Calculated properties

formula & space group & method & Fermi-surface variation of the superconducting energy gap Δ calculated with r2SCAN [%] & r2SCAN superconducting coherence length in the clean limit [nm] & λ$_L$ (clean limit, r2SCAN) [nm] & electron–phonon coupling constant times mean square phonon energy in r2SCAN [meV²] & ω$_{log}$ (r2SCAN) [meV] & thermodynamic critical field μ₀H_c(T = 0 K) [mT] \\
\hline
La2HgH2 & I4/mmm & r2SCAN & 70 & 516 & 68 & 473 & 8.4 & 7 \\